HISS predicts that H at an interstitial site near the interface between the WSe2 monolayer and its amorphous HfO2 overlayer (0.3 Å from interface 2 on the monolayer WSe2 side, q = +1: bonded to 1 O, q = -1: bonded to 1 Se) (remark: one site in one model; shallow levels aren't counted; includes a wider rearrangement of the stack; the defect moves or rebonds away from this site; its depth differs with its charge) has a stable charge state across the band gap of monolayer WSe2 of 1 e. HSE06 on r2SCAN geometries gives an In atom (bonded to 6 O at 2.07 to 2.23 Å) (the higher in coupling of 2 such) in a-In–Ga–Zn–O with cation ratio In:Ga:Zn = 2:1:1 (undefected host, quenched structure no. 8) (remark: such values missed their lab check, which had only other elements; a learned potential made the glass; the sign means little, as η is near 1) a C_Q(¹¹⁵In) of 139 MHz. r2SCAN on r2SCAN+rVV10 geometries gives a surface Ta atom (bonded to 10 Ta, and to Al of the adsorbate; level with the adsorbate-free surface's top heavy atom) beside the adsorbed product of the step AlCl3 → AlCl2* + Cl* on bare Ta(110) (coverage 0.81 per nm²) (remark: the product may have lower forms) a ground-state partial charge on Ta from Bader analysis of -0.18 e and a Bader charge of Ta with the core hole (hole charge included) of -0.99 e. rev-vdW-DF2//r2SCAN+rVV10 gives restructured clean m-ZrO2(001) after substituting 2 Cl for each of 0.9 O atoms per nm² (1.07 nm² surface cell) a vacuum level shift relative to the unmodified surface, referenced to the electrostatic potential deep in the slab of 0.29 eV. harmonic transition-state theory on r2SCAN+rVV10//rev-vdW-DF2 gives the reaction TiCp2(NH)* → TiCp(NH)* + (Cp)* on N/Ti-terminated TiN(100) (remark: the same calculation in rev-vdW-DF2 missed its lab check on barriers) a log10 of the forward rate coefficient in s⁻¹ at 200 °C of 10.7, a log10 of the forward rate coefficient in s⁻¹ at 300 °C of 11.2, a log10 of the forward rate coefficient in s⁻¹ at 400 °C of 11.5 and a log10 of the site-normalized backward rate constant in s⁻¹ at unit coverages, 300 °C of 10.5. r2SCAN + T-matrix and Boltzmann transport gives silicon in an interstitial position in BN (#216) (defect charge +2, concentration 1e20 cm⁻³, carrier-phonon scattering not included) (remark: this method missed its lab check on dopants that give free carriers; the defect's scattering is probably a little low) a κ_L reduction at 300 K of 73 % and an extra thermal resistivity at T = 300 K of 3.3 m K/kW. harmonic transition-state theory on rev-vdW-DF2 gives the reaction Al(CH3CH(CH2)CH3)3* + RuCl4* → Al(CH3CH(CH2)CH3)3Cl* + RuCl3* on Al-terminated RuAl(100) (remark: this method missed its lab check on barriers; a lower minimum lies just before the saddle; further bonds break past the saddle) a log10(k_f/s⁻¹) at 200 °C, per site at unit coverages of 7.8, a log10(k_f/s⁻¹) at 300 °C, per site at unit coverages of 8.6 and a log10(k_f/s⁻¹) at 400 °C, per site at unit coverages of 9.2. r2SCAN+rVV10 with HSE06 band edges predicts that beryllium replacing hafnium in CdI2-type HfS2 (chemical potentials referenced to the elemental phases) (remark: not checked against measurements) has a formation energy ΔE_f with the Fermi level at the center of the bandgap of 4.91 eV and a preferred defect charge q with the electron chemical potential at mid-gap of -2 e. r2SCAN-D4//ωB97X-D3(BJ) gives the gas-phase dissociative electron attachment e⁻ + Si(allyl)Cl3 → Si(allyl)Cl2⁻ + Cl (remark: not checked against measurements) a thermochemical onset at 0 K of 2.47 eV. r2SCAN+rVV10//rev-vdW-DF2 gives the dissociation of adsorbed HCOOH into adsorbed HCOO and H on Cl-precovered Ru(0001) (5.9 Cl atoms per nm²) (surface cell area 1.02 nm²) (remark: the same calculation in rev-vdW-DF2 missed its lab check on clean surfaces' barriers) an intrinsic activation energy of the surface step, from the adsorbed reactant of 0.44 eV, an activation barrier for the back reaction starting from separately adsorbed products of 1.22 eV and a difference in gas-referenced transition-state energy between the covered and clean surfaces (covered − clean) of 0.11 eV. DD-RSH-CAM predicts that palladium in an interstitial position in B4C (#8) (remark: a lower state may be missing; less sure for a partly filled d or f shell; this method missed its lab check) has a transition level ε(+/0) measured from the VBM of 0.79 eV, a transition level ε(+/0) measured down from the CBM of 3.23 eV, a transition level ε(0/2−) measured from the VBM of 3.43 eV and a transition level ε(0/2−) measured down from the CBM of 0.58 eV. RPBE//rev-vdW-DF2 predicts that CH3CH2OH* → CH3CH2O* + H* on Mo(110) already carrying 3.6 × 10¹⁴ PF3/cm² (surface cell area 1.12 nm²) (remark: any barrier to entering the layer is left out) has a transition-state energy referenced to the vapour-phase reactant of 0.04 eV. rev-vdW-DF2 predicts that the reaction Zr(cyclo[CCHCHCHCH])(CH3)2(Cp)* → Zr(CH3)2(Cp)* + cyclo[CCHCHCHCH]* on Al-terminated D023-ZrAl3(110) (remark: this method missed its lab check; no saddle was found on the path) has a barrier along the proposed path, relative to the adsorbed reactant of 0.17 eV. DD-r2SCAN predicts that bismuth replacing gallium in β-Ga2O3 (#12) (gallium site having 6 oxygen neighbours, mean distance 2.00 Å, excess of spin-up over spin-down worth 1 μB at charge +1 and 0 μB at charge 0) (remark: the host also self-traps holes; such values missed their lab check) has an emission FWHM at 0 K for hole capture in charge state 0 of 0.53 eV. PBEsol on HSE06 geometries predicts that F on O's site next to Mg on Ti's site in anatase TiO2 (I41/amd) (charge 0, spin 1/2, about C2v symmetry, nucleus: O with 3 Ti at 1.92 to 2.00 Å, 2.7 Å from the atom with the most spin, mean of 4 alike) (remark: this charge is never the stable one) has an a_iso(¹⁷O) of -7.45 MHz, an anisotropic part b of the ¹⁷O hyperfine interaction (A∥ = a_iso + 2b) of -9.94 MHz, a ¹⁷O quadrupole coupling constant of -1.08 MHz and a spin density integrated over the atom's Voronoi cell of 0.063 electrons. one-shot HSE06 on r2SCAN+rVV10 orbitals and geometries predicts that a free-standing (001) film of 6 cation layers cut from polar orthorhombic (Pca21) ZrO2 (polar axis c, 1×2 cell, with 2 × (OH⁻ added on the positive face and H⁺ added on the negative face), doped with 1 Ta for Zr and 1 N for O per 53 Å² cell, dopants in the outermost cation layer at the polarization's positive face) (remark: not checked against measurements; includes a lasting rearrangement of the host; sensitive to the arrangement of H; the k-mesh can miss a band edge) has an ionization potential (IP) on the positive-polarization side of 7.42 eV, an E_vac − E_VBM at the negative polar surface of 6.64 eV, an E_vac − E_CBM at the positive polar face of 2.58 eV, an E_vac − E_CBM at the negative polar face of 1.79 eV and a calculated E_gap (counting any surface states) of 4.84 eV.